Simulation summary

Within PBEsol, La2LuScO6 [Pm, monoclinic] is found to have an average nearest-neighbor distance around Lu (CN = 7) of 2.452 Å and an average nearest-neighbor distance around Sc (CN = 7) of 2.401 Å.